DFT results

MEAM (force field) gives Co₃Fe₂Mn₂ (I4/mmm) a softest optical mode frequency at q = 0 (negative if unstable) of 119.0 1/cm.
DFT (PBEsol) gives Co₂Fe₅NiPt₂ (P4mm) a softest optical mode frequency at q = 0 (negative if unstable) of 59.69 1/cm.
SevenNet-l3i5 (machine-learned potential) gives sodium zinc arsenate (NaZnAsO₄) (I4̄) a softest optical mode frequency at q = 0 (negative if unstable) of 114.0 1/cm.
DFT (PBEsol) predicts that GePdPt (I4̄m2) has a softest optical mode frequency at q = 0 (negative if unstable) of 125.3 1/cm.
PET-OMat-S (machine-learned potential) gives Mg₂Pd₃Zn₄ (C2/m) a softest optical mode frequency at q = 0 (negative if unstable) of 72.08 1/cm.
SevenNet-0 (machine-learned potential) predicts that VMo8 (I4/mmm) has a softest optical mode frequency at q = 0 (negative if unstable) of 91.23 1/cm.
PET-OMat-S (machine-learned potential) gives Rh₂Y₂Zn (C2/c) a softest optical mode frequency at q = 0 (negative if unstable) of 77.56 1/cm.
PET-OMat-S (machine-learned potential) gives AlCo₂Zr₂ (P4/mbm) a softest optical mode frequency at q = 0 (negative if unstable) of 88.48 1/cm.
PET-MAD-S 1.6 (machine-learned potential) predicts that AgGa₂Pt₃ (P4/mmm) has a softest optical mode frequency at q = 0 (negative if unstable) of 33.03 1/cm.
DFT (PBEsol) gives Mg₃Zr₄ (P6₃/m) a softest optical mode frequency at q = 0 (negative if unstable) of 70.59 1/cm.
DFT (PBEsol) predicts that Pd₂Sn₃ (P6₃/mmc) has a softest optical mode frequency at q = 0 (negative if unstable) of 43.73 1/cm.
SevenNet-0 (machine-learned potential) predicts that Cs2LiCrBr6 (P-3m1) has a softest optical mode frequency at q = 0 (negative if unstable) of 28.16 1/cm.
PET-OMAD-S (machine-learned potential) gives As₂In₅N₂P (R3m) a softest optical mode frequency at q = 0 (negative if unstable) of 30.94 1/cm.
SevenNet-l3i5 (machine-learned potential) predicts that CNbTi (R3m) has a softest optical mode frequency at q = 0 (negative if unstable) of 196.2 1/cm.
SevenNet-0 (machine-learned potential) gives As₂LaPd₂Sr (P3̄m1) a softest optical mode frequency at q = 0 (negative if unstable) of 56.79 1/cm.
rev-vdW-DF2 predicts that Bi₂CaO₄ (R3̄m) has a softest optical mode frequency at q = 0 (negative if unstable) of 41.91 1/cm.
DFT (PBEsol) predicts that Mg3La2Zn3 (R3m) has a softest optical mode frequency at q = 0 (negative if unstable) of 65.10 1/cm.
PET-MAD-S 1.6 (machine-learned potential) gives AgAsLa₂ (Cmcm) a softest optical mode frequency at q = 0 (negative if unstable) of 17.67 1/cm.
DFT (PBEsol) gives AsBBaIr₂ (I4mm) a softest optical mode frequency at q = 0 (negative if unstable) of 83.37 1/cm.
PET-MAD-S 1.6 (machine-learned potential) predicts that BiNb₅ (Cmmm) has a softest optical mode frequency at q = 0 (negative if unstable) of 67.61 1/cm.
EAM (force field) gives Al₃Cu₂Ni₂ (R3m) (remark: doubtful: it relaxed to a cell whose proportions differ from the given one's by over 8%) a softest optical mode frequency at q = 0 (negative if unstable) of 42.28 1/cm.
SevenNet-l3i5 (machine-learned potential) predicts that AuGeZn (F4̄3m) has a softest optical mode frequency at q = 0 (negative if unstable) of 98.58 1/cm.
DFT (PBEsol) predicts that AuNi₆Zn₅ (P2/m) has a softest optical mode frequency at q = 0 (negative if unstable) of 64.64 1/cm.
PET-OMat-S (machine-learned potential) gives Hf3Rh2NiGa3 (P-62m) a softest optical mode frequency at q = 0 (negative if unstable) of 84.46 1/cm.
PET-MAD-S 1.6 (machine-learned potential) predicts that Ba₈Ca (I4/mmm) has a softest optical mode frequency at q = 0 (negative if unstable) of 40.89 1/cm.
SevenNet-l3i5 (machine-learned potential) predicts that FeAs4 (C2/m) has a softest optical mode frequency at q = 0 (negative if unstable) of 80.76 1/cm.
PET-MAD-S 1.6 (machine-learned potential) gives CaO₆Ra₂Se (Fm3̄m) a softest optical mode frequency at q = 0 (negative if unstable) of 102.6 1/cm.
DFT (PBEsol) predicts that MoNbW₄ (C2/m) has a softest optical mode frequency at q = 0 (negative if unstable) of 153.0 1/cm.
DFT (PBEsol) gives IrMgO₄ (P2₁/c) a softest optical mode frequency at q = 0 (negative if unstable) of 107.5 1/cm.
SevenNet-0 (machine-learned potential) predicts that CdMg₂Se₅Zn₂ (R3m) has a softest optical mode frequency at q = 0 (negative if unstable) of 26.47 1/cm.
MACE-MPA-0 (machine-learned potential) predicts that Al₄Co₃Cu (P4/mmm) has a softest optical mode frequency at q = 0 (negative if unstable) of 108.5 1/cm.
PET-OMAD-S (machine-learned potential) gives La₃NSeTe (P2₁/m) a softest optical mode frequency at q = 0 (negative if unstable) of 42.55 1/cm.